First-principles data

Q: What does HISS give for Sc6GeTe3S2 [No. 5]?
A: The volume is 21.9 Å³ per atom.